We ran r2SCAN+rVV10 on Hf0.5Zr0.5O2 in the monoclinic P21/c structure, Si content 3.12% of cation sites, uncompensated oxygen-vacancy content 3.12% of oxygen sites (unstressed, disorder represented by a single Zr16Hf15SiO62 quasirandom cell) and found that its monoclinic angle β is 99.7 deg and its V/N_cation is 34.54 Å^3.
When Er-doped m-HfO2 (P21/c), 6.25 cat% Er, with 1.56% compensating O vacancies (unstressed, disorder represented by a single Hf30Er2O63 quasirandom cell) is calculated with r2SCAN+rVV10, the monoclinic angle β is 99.3 deg and the V/N_cation is 34.70 Å^3.
We ran r2SCAN+rVV10 on ZrO2:La,Ta (3.12 and 3.12 cat%, respectively) in the monoclinic P21/c phase (unstressed, disorder represented by a single Zr30LaTaO64 quasirandom cell) and found that its monoclinic angle β is 98.9 deg and its V/N_cation is 35.22 Å^3.
When monoclinic (P21/c) Hf0.5Zr0.5O2 where V occupies 12.5% of the cation sites and N occupies 6.25% of the anion sites (unstressed, disorder represented by a single Hf14Zr14V4O60N4 quasirandom cell) is calculated with r2SCAN+rVV10, the monoclinic angle β is 98.3 deg and the V/N_cation is 34.50 Å^3.
We ran r2SCAN+rVV10 on ZrO2:La,Ta (12.5 and 12.5 cat%, respectively) in the monoclinic P21/c phase (unstressed, disorder represented by a single Zr24La4Ta4O64 quasirandom cell) and found that its monoclinic angle β is 98.2 deg and its V/N_cation is 35.78 Å^3.
We ran r2SCAN+rVV10 on HfO2:Y,Nb (6.25 and 6.25 cat%, respectively) in the monoclinic P21/c phase (unstressed, disorder represented by a single Hf28Y2Nb2O64 quasirandom cell) and found that its monoclinic angle β is 99.2 deg and its V/N_cation is 34.44 Å^3.
We ran r2SCAN+rVV10 on Co-doped m-HfO2 (P21/c), 3.12 cat% Co, with 1.56% compensating O vacancies (unstressed, disorder represented by a single Hf31CoO63 quasirandom cell) and found that its monoclinic angle β is 99.4 deg, its V/N_cation is 34.21 Å^3 and its overall spin moment of the cell obtained from a parallel-spin initial guess is 3 μ_B.
When ZrO2 in the monoclinic P21/c structure, Sn content 6.25% of cation sites, uncompensated oxygen-vacancy content 3.12% of oxygen sites (unstressed, disorder represented by a single Zr30Sn2O62 quasirandom cell) is calculated with r2SCAN+rVV10, the monoclinic angle β is 98.4 deg and the V/N_cation is 34.88 Å^3.
When HfO2 in the monoclinic P21/c structure, Sn content 3.12% of cation sites, uncompensated oxygen-vacancy content 3.12% of oxygen sites (unstressed, disorder represented by a single Hf31SnO62 quasirandom cell) is calculated with r2SCAN+rVV10, the monoclinic angle β is 99.2 deg and the V/N_cation is 34.27 Å^3.
When P21/c HfO2 co-doped with 6.25% Y and 3.12% Ce on the cation sublattice, charge-compensated by vacancies on 1.56% of O sites (unstressed, disorder represented by a single Hf29Y2CeO63 quasirandom cell) is calculated with r2SCAN+rVV10, the monoclinic angle β is 98.8 deg and the V/N_cation is 34.76 Å^3.
When Ce-substituted ZrO2 (monoclinic, P21/c) with a Ce cation fraction of 6.25% (coherent with the (001) plane of the polar phase at +2% biaxial strain, in its own most stable orientation, one SQS supercell (Zr30Ce2O64)) is calculated with r2SCAN+rVV10, the monoclinic angle β is 99.4 deg, the V/N_cation is 35.78 Å^3 and the average biaxial film stress σ_f (compressive negative) is 0.1 GPa.
We ran r2SCAN+rVV10 on Pb-doped m-HfO2 (P21/c), 6.25 cat% Pb, with 3.12% compensating O vacancies (unstressed, disorder represented by a single Hf30Pb2O62 quasirandom cell) and found that its monoclinic angle β is 98.6 deg and its V/N_cation is 34.58 Å^3.
When monoclinic (P21/c) HfO2 with Ta on 3.12% of the cation sites and N on 1.56% of the anion sites (stress-free, one quasi-random Hf31TaO63N cell) is calculated with r2SCAN+rVV10, the monoclinic angle β is 99.3 deg and the V/N_cation is 34.20 Å^3.
When Sc-doped m-Hf0.25Zr0.75O2 (P21/c), 6.25 cat% Sc, with 1.56% compensating O vacancies (unstressed, disorder represented by a single Zr23Hf7Sc2O63 quasirandom cell) is calculated with r2SCAN+rVV10, the monoclinic angle β is 99.2 deg and the V/N_cation is 34.82 Å^3.
When monoclinic (P21/c) HfO2 with Pb on 3.12% of the cation sites and compensating vacancies on 1.56% of the O sites (stress-free, one quasi-random Hf31PbO63 cell) is calculated with r2SCAN+rVV10, the monoclinic angle β is 99.0 deg and the V/N_cation is 34.32 Å^3.
We ran r2SCAN+rVV10 on monoclinic (P21/c) ZrO2 with La on 6.25% of the cation sites and H on 3.12% of the anion sites (stress-free, one quasi-random Zr30La2O62H2 cell) and found that its monoclinic angle β is 98.5 deg and its V/N_cation is 35.54 Å^3.